Simulation summary

Calculations on a (001)-oriented Mg2AgCuAs2 surface [P-4m2] (19.9 Å thin film) with DFT-PBE yield an average nearest-neighbor distance of 2.717 angstrom, a vertical distance between the film's topmost and bottommost nuclei of 17.28 angstrom and a shortest nearest-neighbor distance of 2.659 angstrom.
With PBE+D3(BJ), we obtain for a nanosheet of Sb2Se3 [Pnma] (thickness of 3 layers) an average nearest-neighbor distance of 2.678 angstrom, a thickness excluding van der Waals radii of 17.06 angstrom and an average interlayer spacing of 5.916 angstrom.
Calculations on a (11-20)-oriented Al2GaP2As surface [P3m1] (7.8 Å thin film) with DFT-r2SCAN yield an average nearest-neighbor distance of 2.347 angstrom, a vertical distance between the film's topmost and bottommost nuclei of 6.535 angstrom and a shortest nearest-neighbor distance of 2.312 angstrom.
Calculations on a (10-10)-oriented w-InN surface (12.3 Å thin film) with DFT-r2SCAN yield an average nearest-neighbor distance of 2.112 angstrom, a vertical distance between the film's topmost and bottommost nuclei of 10.23 angstrom and a shortest nearest-neighbor distance of 2.041 angstrom.
With DFT-PBE, we obtain for a (111)-oriented GdTl3 surface [Pm-3m] (5.5 Å thin film) an average nearest-neighbor distance of 3.181 angstrom, a vertical distance between the film's topmost and bottommost nuclei of 3.040 angstrom and a shortest nearest-neighbor distance of 3.172 angstrom.
With DFT-PBE, we obtain for a (110)-oriented FeCo3 surface [P4/mmm] (3.5 Å thin film) an average nearest-neighbor distance of 2.390 angstrom, a vertical distance between the film's topmost and bottommost nuclei of 1.956 angstrom and a shortest nearest-neighbor distance of 2.355 angstrom.
With DFT-PBEsol, we obtain for the (110) surface of AgCu3O2 [Cmce] (8.8 Å film) (remark: doubtful: the cells may differ in a second way, such as a distortion that only some of them made, so their differences needn't come from the stated change) an average nearest-neighbor distance of 1.900 angstrom, a vertical distance between the film's topmost and bottommost nuclei of 7.036 angstrom and a shortest nearest-neighbor distance of 1.752 angstrom.
Calculations on the (100) surface of matlockite PbFCl [P4/nmm] (4.0 Å film) with DFT (LDA) yield an average nearest-neighbor distance of 2.451 angstrom, a vertical distance between the film's topmost and bottommost nuclei of 2.401 angstrom and a shortest nearest-neighbor distance of 2.282 angstrom.
Calculations on the (010) surface of GaAlP2 [Pmc21] (13.3 Å film) with DFT-PBEsol yield an average nearest-neighbor distance of 2.332 angstrom, a vertical distance between the film's topmost and bottommost nuclei of 11.55 angstrom and a shortest nearest-neighbor distance of 2.265 angstrom.
With DFT-PBEsol, we obtain for a (001)-oriented MnS2 surface [Pa-3] (5.4 Å thin film) an average nearest-neighbor distance of 2.210 angstrom, a vertical distance between the film's topmost and bottommost nuclei of 4.244 angstrom and a shortest nearest-neighbor distance of 2.207 angstrom.
Calculations on the (10-10) surface of hexagonal InGaO3 [P63/mmc] (8.6 Å film) with DFT-PBEsol yield an average nearest-neighbor distance of 1.965 angstrom, a vertical distance between the film's topmost and bottommost nuclei of 7.837 angstrom and a shortest nearest-neighbor distance of 1.826 angstrom.
With DFT-r2SCAN, we obtain for a (11-20)-oriented CdHgTe2 surface [P3m1] (4.6 Å thin film) an average nearest-neighbor distance of 2.753 angstrom, a vertical distance between the film's topmost and bottommost nuclei of 2.805 angstrom and a shortest nearest-neighbor distance of 2.746 angstrom.
With DFT-PBE, we obtain for a (100)-oriented Pt3Se4Te2 surface [C2/m] (13.4 Å thin film) an average nearest-neighbor distance of 2.543 angstrom, a vertical distance between the film's topmost and bottommost nuclei of 12.26 angstrom and a shortest nearest-neighbor distance of 2.445 angstrom.
With r2SCAN+D3(BJ), we obtain for a sheet of HfTaS2Te2 [P2/m] (2 layers) an average nearest-neighbor distance of 2.592 angstrom, a thickness excluding van der Waals radii of 10.31 angstrom and an average interlayer spacing of 6.525 angstrom.
Calculations on a (10-10)-oriented Hf2ZrC3 surface [P-3m1] (11.3 Å thin film) with DFT-PBEsol yield an average nearest-neighbor distance of 2.207 angstrom, a vertical distance between the film's topmost and bottommost nuclei of 10.00 angstrom and a shortest nearest-neighbor distance of 2.118 angstrom.
With DFT-PBEsol, we obtain for the (11-20) surface of hcp Y [P63/mmc] (9.0 Å film) an average nearest-neighbor distance of 3.415 angstrom, a vertical distance between the film's topmost and bottommost nuclei of 6.987 angstrom and a shortest nearest-neighbor distance of 3.410 angstrom.
Calculations on a (11-20)-oriented Ga2NP surface [R3m] (3.6 Å thin film) with DFT-PBE yield an average nearest-neighbor distance of 1.978 angstrom, a vertical distance between the film's topmost and bottommost nuclei of 2.669 angstrom and a shortest nearest-neighbor distance of 1.863 angstrom.
With DFT (LDA), we obtain for a (11-20)-oriented TaMoC2 surface [P-6m2] (7.3 Å thin film) an average nearest-neighbor distance of 2.092 angstrom, a vertical distance between the film's topmost and bottommost nuclei of 5.748 angstrom and a shortest nearest-neighbor distance of 1.989 angstrom.
Calculations on a nanosheet of CdSn5O6 [Pm] (thickness of 2 layers) with PBE+D3(BJ) yield an average nearest-neighbor distance of 2.188 angstrom, a thickness excluding van der Waals radii of 7.099 angstrom and an average interlayer spacing of 4.729 angstrom.
Calculations on a (10-10)-oriented KAlMo2O8 surface [P-3m1] (9.7 Å thin film) with DFT-r2SCAN yield an average nearest-neighbor distance of 1.809 angstrom, a vertical distance between the film's topmost and bottommost nuclei of 11.19 angstrom and a shortest nearest-neighbor distance of 1.673 angstrom.
Calculations on a (010)-oriented Pb3S2Se surface [Immm] (9.0 Å thin film) with DFT-PBEsol yield an average nearest-neighbor distance of 2.890 angstrom, a vertical distance between the film's topmost and bottommost nuclei of 5.988 angstrom and a shortest nearest-neighbor distance of 2.840 angstrom.
With DFT-PBE, we obtain for a (0001)-oriented In surface [R-3m] (9.8 Å thin film) an average nearest-neighbor distance of 3.289 angstrom, a vertical distance between the film's topmost and bottommost nuclei of 7.780 angstrom and a shortest nearest-neighbor distance of 3.251 angstrom.
With DFT-PBEsol, we obtain for a (010)-oriented CoNiSi2 surface [Pmc21] (17.3 Å thin film) an average nearest-neighbor distance of 2.242 angstrom, a vertical distance between the film's topmost and bottommost nuclei of 16.31 angstrom and a shortest nearest-neighbor distance of 2.190 angstrom.
Calculations on a (010)-oriented baddeleyite-type HfO2 surface (10.4 Å thin film) with DFT-PBE yield an average nearest-neighbor distance of 2.032 angstrom, a vertical distance between the film's topmost and bottommost nuclei of 9.367 angstrom and a shortest nearest-neighbor distance of 1.917 angstrom.